Calculated properties

Ni2Au2In (Imma, orthorhombic) | r2SCAN meta-GGA | nearest neighbours (Ni–Au) 2.61 Å | nearest neighbours (Ni–In) 2.65 Å
Ni2Pt3Cu4 (C2/m) | r2SCAN meta-GGA | nearest neighbours (Ni–Ni) 2.51 Å | nearest neighbours (Cu–Cu) 2.52 Å | nearest neighbours (Ni–Pt) 2.56 Å | nearest neighbours (Pt–Cu) 2.61 Å
ScTiCu4GaAl (P4/mmm) | r2SCAN meta-GGA | nearest neighbours (Cu–Ga) 2.59 Å | nearest neighbours (Ti–Cu) 2.59 Å | nearest neighbours (Cu–Al) 2.66 Å | nearest neighbours (Sc–Cu) 2.66 Å
CsTlNpTe3 (P21/m, monoclinic) | r2SCAN+rVV10 | nearest neighbours (Tl–Te) 3.06 Å | nearest neighbours (Np–Te) 3.07 Å | nearest neighbours (Cs–Tl) 3.75 Å
LaCeO2Te (I4mm, tetragonal) | r2SCAN meta-GGA | nearest neighbours (Ce–O) 2.36 Å | nearest neighbours (La–O) 2.39 Å | nearest neighbours (Ce–Te) 3.57 Å
EuPdAu4 (R3m, rhombohedral) | r2SCAN meta-GGA | nearest neighbours (Au–Au) 2.73 Å | nearest neighbours (Pd–Au) 2.74 Å | nearest neighbours (Eu–Au) 3.21 Å
CaMgAuGa (Cmc21, orthorhombic) | r2SCAN meta-GGA | nearest neighbours (Au–Ga) 2.68 Å | nearest neighbours (Mg–Au) 2.71 Å | nearest neighbours (Ca–Au) 2.95 Å
C13H11FO4 (P-1, triclinic) | r2SCAN+rVV10 | nearest neighbours (C–H) 1.08 Å | nearest neighbours (C–O) 1.21 Å | nearest neighbours (C–C) 1.35 Å | nearest neighbours (C–F) 1.35 Å
Ba2Ni9B6 (R-3c, rhombohedral) | r2SCAN meta-GGA | nearest neighbours (B–B) 1.73 Å | nearest neighbours (Ni–B) 2.07 Å | nearest neighbours (Ba–Ni) 2.95 Å
Sr8SnBi5 (I-4, tetragonal) | r2SCAN+rVV10 | nearest neighbours (Sr–Bi) 3.36 Å | nearest neighbours (Sr–Sn) 3.48 Å
Hf6CuAl2 (P-62m) | r2SCAN meta-GGA | nearest neighbours (Hf–Cu) 2.64 Å | nearest neighbours (Hf–Al) 2.92 Å
Ta2Al5Ge5 (Cmcm, orthorhombic) | r2SCAN meta-GGA | nearest neighbours (Al–Ge) 2.54 Å | nearest neighbours (Ta–Ge) 2.69 Å
Ti2Mo4Al3C3 (C2/c, monoclinic) | r2SCAN meta-GGA | nearest neighbours (Mo–C) 2.09 Å | nearest neighbours (Ti–C) 2.11 Å | nearest neighbours (Mo–Al) 2.79 Å
YPSe3S (P-1) | r2SCAN+rVV10 | nearest neighbours (P–S) 2.07 Å | nearest neighbours (P–Se) 2.16 Å | nearest neighbours (Y–Se) 2.84 Å
SrGaSn (P3m1, trigonal) | r2SCAN meta-GGA | nearest neighbours (Ga–Sn) 2.69 Å | nearest neighbours (Sr–Ga) 3.28 Å
ZrW3Fe8 (P3m1) | r2SCAN meta-GGA | nearest neighbours (Fe–Fe) 2.38 Å | nearest neighbours (W–Fe) 2.70 Å | nearest neighbours (Zr–Fe) 2.84 Å
LiBr·2H2O (P21/c, monoclinic) | r2SCAN+rVV10 | nearest neighbours (O–H) 0.97 Å | nearest neighbours (Li–O) 2.05 Å | nearest neighbours (H–Br) 2.25 Å
Ca3Ag2Ge4 (C2/m, monoclinic) | r2SCAN meta-GGA | nearest neighbours (Ge–Ge) 2.40 Å | nearest neighbours (Ag–Ge) 2.54 Å | nearest neighbours (Ca–Ge) 3.10 Å
Y2CoAuAl4 (Amm2) | r2SCAN meta-GGA | nearest neighbours (Co–Al) 2.44 Å | nearest neighbours (Au–Al) 2.59 Å | nearest neighbours (Y–Co) 2.82 Å | nearest neighbours (Y–Au) 2.91 Å
VZn2Al (P4/mmm, tetragonal) | r2SCAN meta-GGA | nearest neighbours (V–Al) 2.67 Å | nearest neighbours (Zn–Zn) 2.67 Å
Be4B (P4/nmm, tetragonal) | r2SCAN meta-GGA | nearest neighbours (Be–B) 1.93 Å | nearest neighbours (Be–Be) 2.08 Å
BaTcBr6 (C2/m, monoclinic) | r2SCAN+rVV10 | nearest neighbours (Tc–Br) 2.50 Å | nearest neighbours (Ba–Br) 3.46 Å
HfNbBi (C2/m, monoclinic) | r2SCAN meta-GGA | nearest neighbours (Nb–Nb) 2.89 Å | nearest neighbours (Nb–Bi) 2.93 Å | nearest neighbours (Hf–Nb) 2.95 Å
Cs3Li2I5 (Imm2, orthorhombic) | r2SCAN+rVV10 | nearest neighbours (Li–I) 2.74 Å | nearest neighbours (Cs–I) 3.83 Å